Task: estimate the ωB97M-V/C-PCM//B3LYP-D4 result for the aqueous cleavage of the Si-Si bond of SiH2(OH)-SiH2BH3⁻ (a cluster model of boron-doped silicon) by OH⁻ (3 additional explicit H₂O, etchant at 1 mol L⁻¹, associative reaction path) (remark: this method missed its lab check; the change with temperature is unreliable; continuum solvation is poor at so high a charge; B3LYP-D4 and ωB97M-V disagree, so the saddle may be misplaced).
Answer: log₁₀(k_TST/s⁻¹) per bond (80 °C, [etchant] = 1 M) -2.2

Q: What does optB88-vdW//rev-vdW-DF2 give for Mo(NH2)I2* dissociation to Mo(NH)I2* and H* on the Mo/N termination of β-Mo2N(001) (remark: the same calculation in rev-vdW-DF2 missed its lab check; the program warned about an electronic state)?
A: The forward activation barrier from the adsorbed reactant is 1.50 eV.

Q: What does PBEsol give for the antipolar Pbca phase of Hf0.5Zr0.5O2 with Pb substituted on 9.38% of the cation sites and 4.69% of the O sites vacant for charge compensation (0 GPa, Zr15Hf14Pb3O61 quasirandom supercell, single configuration) (remark: not checked against measurements)?
A: The relative energy (polar Pca2_1 phase = 0) is -9.1 meV per formula unit.

Q: What does ωB97M-V/SMD//B3LYP-D4 give for the aqueous-phase reaction of H2F3⁻ with Si(OH)3-SiH3 (Si cluster model) that breaks the Si-Si bond (3 additional explicit H₂O, etchant at 1 mol L⁻¹, associative reaction path) (remark: this method missed its lab check)?
A: The Gibbs free energy barrier at 25 °C (largest rise from the reactants or any preceding minimum) is 50.9 kJ mol⁻¹, the log₁₀(k_TST/s⁻¹) per bond (25 °C, [etchant] = 1 M) is 3.9 and the log10 k_Eyring (second order, per bond, k in L mol⁻¹ s⁻¹, dilute limit, 25 °C) is 3.9.

Task: estimate the rev-vdW-DF2 result for *SiH2F → *SiH2 + *F over W(110) (remark: not checked against measurements).
Answer: ΔE_rxn (species adsorbed separately) 0.27 eV

Q: What does rev-vdW-DF2 give for the reaction cyclo[C(CH2CH3)(O)CHCHCHCHCH]* → CH3CH2C(O)CHCHCHCHCH* on Mo(110)?
A: The breaking C–C bond length in the transition state is 2.02 angstrom, the imaginary frequency of the transition state (magnitude, rigid slab) is 261 1/cm, the q_Bader(ads) at the TS is -1.76 e and the zero-point energy contribution to the forward activation barrier is -0.07 eV.

Q: What does ωB97M-V//ωB97X-D3(BJ) give for the gas-phase dissociation SnMe → Sn + CH3 (remark: not checked against measurements; an atom's spin-orbit lowering may be too small)?
A: The bond strength (BDE, 0 K) is 2.26 eV.

Task: estimate the rev-vdW-DF2 result for layer of B adatoms on the (211) surface of Ir (surface cell area 1.09 nm²) (remark: the surface itself rearranges; lies above a mixture of thinner and denser layers in rev-vdW-DF2).
Answer: E_form per adsorbate (mean, 14.6 nm⁻², reference states BH3(g), H2(g)) -1.39 eV, E_form per adsorbate (mean, 16.4 nm⁻², reference states BH3(g), H2(g)) -1.37 eV and E_form per adsorbate (mean, 21.9 nm⁻², reference states BH3(g), H2(g)) -1.26 eV

Q: What does r²SCAN+rVV10 give for the reaction Si (adatom) + Al (top layer) → Si (top layer) + Al (adatom) (an adatom's exchange into the top layer) on clean AlAs(110) (1.36 nm² cell) (remark: not checked against measurements)?
A: The E_rxn is 0.01 eV.

Q: What does PBE0-D3(BJ)//ωB97X-D3(BJ) give for the gas-phase ion-pair formation e⁻ + SnCl2(thf) → SnCl2⁻ + THF⁺ + e⁻ (thf: tetrahydrofuran) (remark: not checked against measurements)?
A: The reaction threshold energy from thermochemistry at 0 K is 8.28 eV.

Task: estimate the HSE06 on r²SCAN geometries result for an O atom (bonded to 2 Ga and 2 Zn at 1.89 to 2.08 Å) in amorphous InGaZnO4 (cooled at 270 K/ps) (defect-free, quenched sample 8) (remark: such values missed their lab check; a learned potential made the glass).
Answer: electric quadrupole coupling constant C_Q of the O-17 nucleus -2.52 MHz

Task: estimate the transition-state theory on rev-vdW-DF2//r²SCAN+rVV10 result for the reaction C4H9S* → C4H8 + S* + H* at a full inhibitor layer of butanethiol (bound by BuSH + OH* → C4H9S* + H2O; 3.3 per nm²) on amorphous HfO2 with 6.7 OH per nm² (1.19 nm² cell) (remark: r2SCAN+rVV10 missed its lab check on layers' densities and losses; one patch of a glass that a learned potential made; with estimated vibrations).
Answer: log10[k₊ (s⁻¹)] for the forward reaction at 250 °C -5.4

Task: estimate the PBEsol result for oxygen in an interstitial position in ScAl2 in Fd-3m (remark: not checked against measurements).
Answer: formation energy relative to the most stable O site in the extreme Al-rich limit, where a native defect has zero formation energy 0.00 eV, formation energy relative to the most stable O site in the extreme Sc-rich limit, where a native defect has zero formation energy 0.00 eV and defect formation energy relative to the lowest-energy O site, with chemical potentials halfway between their extremes 0.00 eV

Task: estimate the ωB97M(2)//PBE0-D3(BJ) result for the gas-phase reaction Al(CH3CH(CH2)CH3)2Cl → AlCl + CH3CH(CH3)CH2CH2CH(CH3)CH3 (remark: not checked against measurements).
Answer: enthalpy change for the reaction at 298 K 85.3 kJ mol⁻¹

Q: What does transition-state theory on RPBE//r²SCAN+rVV10 give for the reaction NH3(g) → NH2* + H* (dissociative adsorption; NH2 goes to the Si atom and H to the Ge atom) at the two atoms of one dimer (bare Si and bare Ge) on H/Si(001)-(2×1), H-covered everywhere but the reaction site (2.36 nm² surface cell) (remark: r2SCAN+rVV10 missed its lab check on barriers)?
A: The log rate (base 10, s⁻¹ per free site) with the gas at 1 Torr as the initial state, at 600 °C is 2.0, the log rate (base 10, s⁻¹ per free site) with the gas at 1 Torr as the initial state, at 800 °C is 2.2, the log rate (base 10, s⁻¹ per free site) with the gas at 1 Torr as the initial state, at 1000 °C is 2.3, the common logarithm of the rate constant in s⁻¹ for the adsorbed reactant to cross the barrier at 400 °C is 6.4, the common logarithm of the rate constant in s⁻¹ for the adsorbed reactant to cross the barrier at 600 °C is 7.9 and the common logarithm of the rate constant in s⁻¹ for the adsorbed reactant to cross the barrier at 800 °C is 8.8.

Q: What does r²SCAN+rVV10 give for the reaction [C5H13O2Si]* + Ru(tmm)(CO)3 → [C5H13O2Si]Ru(tmm)(CO)2* + CO (Ru(tmm)(CO)3 = tricarbonyl(trimethylenemethane)ruthenium) at a full inhibitor layer of trimethoxy(propyl)silane (bound by Si(nPr)(OMe)3 + H* → SiC5H13O2* + CH4O; 2.8 per nm²) on a-SiO2 with an OH site density of 4.1 sites/nm² (1.45 nm² supercell) (remark: an unconfirmed saddle; one patch of a glass that a learned potential made; the slab has a lower form)?
A: The atoms-in-molecules (AIM) charge of the reacting O atom at the transition state is -1.40 e, the atoms-in-molecules (AIM) charge of the reacting Ru atom at the transition state is 0.87 e and the atoms-in-molecules (AIM) charge of the reacting C atom at the transition state is 1.15 e.

Task: estimate the r2SCAN result for interstitial H (charge 0; as H on metal; nearest metals Zn at 1.7 Å, Zn at 2.0 Å, Zn at 3.0 Å, Zn at 3.2 Å and In at 3.3 Å) in In-Ga-Zn oxide (amorphous, 1:1:4 metal atomic ratio) (remark: not checked against measurements; a learned potential made the glass; the structure isn't a minimum in HSE06; this form is never the stable one in HSE06).
Answer: rms EPR linewidth ΔB_rms (whole pattern, In, Ga and H hyperfine structure) 15.3 mT, residual In, Ga and H hyperfine-induced ESR width without the dominant nucleus (SD of the full spectrum about its centre) 2.9 mT and fractional spin participation ratio in a supercell of approximately 160 atoms 0.043

Q: What does HSE06 + Boltzmann transport with a constant relaxation time give for InPd5As in P4/mmm (geometry optimized at the r²SCAN level) (remark: the same calculation in r2SCAN missed its lab check on Hall coefficients for a constant mean free path; a component's sign depends on the scattering that is assumed)?
A: The weak-field ordinary Hall coefficient at 295 K with the magnetic field along the a axis is 2.93 ×10⁻¹⁰ m³/C, the weak-field ordinary Hall constant at 295 K for a c-axis field (positive if hole-like) is 3.62 ×10⁻¹⁰ m³/C and the directional mean of the ordinary Hall coefficient for ωcτ ≪ 1 at 295 K (RH < 0 for electrons) is 3.16 ×10⁻¹⁰ m³/C.

Q: What does r²SCAN+rVV10 give for SF6 adsorbed on bare NiAl(110) (coverage 1.08 per nm², intact) (remark: at best metastable, as a reacted form is lower in r2SCAN+rVV10)?
A: The surface deformation energy is 0.00 eV, the energy cost of distorting the adsorbate from its free geometry to its adsorbed geometry is 0.00 eV, the interaction energy (E_int) of the distorted fragments, adsorbate and surface is -0.21 eV and the ΔEc,nl on adsorption (nonlocal dispersion term) is -0.17 eV.

Task: estimate the r²SCAN with a full core hole result for an O atom (of a hydroxyl; neighbours In at 2.22 Å (which has 6 O), In at 2.26 Å (6 O), In at 2.60 Å (7 O); H at 0.975 Å; 0.97 Å from the defect) at interstitial H (charge +1; as a hydroxyl; nearest metals In at 2.6 Å, In at 2.7 Å, In at 2.8 Å, Ga at 2.9 Å and In at 3.5 Å) in indium gallium oxide (amorphous, 3 In per 1 Ga) (remark: such values missed their lab check; a learned potential made the glass).
Answer: O K-edge absorption onset shift relative to the same atom without the defect 1.86 eV and ΔE_centroid (O K-edge XAS, relative to the same atom without the defect) 0.83 eV

Task: estimate the RPBE on r²SCAN+rVV10 geometries result for FE ZrO2(111) (Pca2_1) between (111)-oriented tungsten plates with no voltage across them (6 cation layers in the film, W (bcc, Im-3m) strained to the film's in-plane lattice, sharp-interface monodomain model, P defined with respect to cubic fluorite) (remark: not checked against measurements; the electrode is strained by up to 7.2%).
Answer: out-of-plane electric field in the film (negative when opposite to the polarization) 1.1 MV/cm

Task: estimate the rev-vdW-DF2 result for the surface reaction HCOOH_ads → HCO_ads + OH_ads over Ru(10-15) (remark: this method missed its lab check).
Answer: forward activation barrier from the adsorbed reactant 0.44 eV and transition-state energy referenced to the vapor-phase reactant -0.87 eV

Q: What does r2SCAN give for O interstitial in amorphous In-Zn-O (In:Zn = 5:1) (charge 0, as a peroxide ion, with O bonded to In at 2.13 Å, In at 2.21 Å, and O bonded to In at 2.14 Å, In at 2.33 Å, In at 2.63 Å) (remark: a learned potential made the glass)?
A: The bond distance R_O–O is 1.484 angstrom, the wavenumber of the highest harmonic normal mode of the defect in a frozen host is 867 1/cm and the average Bader charge of those O atoms is -0.70 e.

Q: What does PBE0-D3(BJ)/SMD//B3LYP-D4 give for the attack of aqueous OH⁻ on SiGe beneath its native oxide (modeled by the Ge(OSiH3)3-SiH3 cluster) with rupture of the Ge–Si bond (3 additional explicit H₂O, etchant at 1 mol L⁻¹, associative reaction path) (remark: this method missed its lab check; the change with temperature is unreliable; ωB97M-V's barriers for Ge and SiGe are far above those from measured etch rates)?
A: The log₁₀(k_TST/s⁻¹) per bond (80 °C, [etchant] = 1 M) is -2.7.